First-principles data

1. YNiRhGe2 (P4/nmm, #129): r²SCAN width of the hyperbolic frequency range 0.00 eV, absorptive part ε2 of the interband dielectric function averaged from 800 to 2500 nm 37
2. PtRhTe2 (R3m): r2SCAN+rVV10 width of the hyperbolic frequency range 0.00 eV, absorptive part ε2 of the interband dielectric function averaged from 800 to 2500 nm 32
3. NiSn4 (Fddd): r²SCAN width of the hyperbolic frequency range 0.00 eV, absorptive part ε2 of the interband dielectric function averaged from 800 to 2500 nm 48
4. Ta2FePd (P4/mmm): r²SCAN width of the hyperbolic frequency range 0.00 eV, absorptive part ε2 of the interband dielectric function averaged from 800 to 2500 nm 52
5. GaHf2Te4 (C2/m): r2SCAN+rVV10 width of the hyperbolic frequency range 0.17 eV, absorptive part ε2 of the interband dielectric function averaged from 800 to 2500 nm 5.6
6. Ca2NiSi (R3m, #160): r2SCAN+rVV10 width of the hyperbolic frequency range 0.21 eV, absorptive part ε2 of the interband dielectric function averaged from 800 to 2500 nm 24
7. MgNbNi6 (P4/mmm, #123): r²SCAN width of the hyperbolic frequency range 0.00 eV, absorptive part ε2 of the interband dielectric function averaged from 800 to 2500 nm 45
8. RhZnSn (P4/nmm): r²SCAN width of the hyperbolic frequency range 0.00 eV, absorptive part ε2 of the interband dielectric function averaged from 800 to 2500 nm 28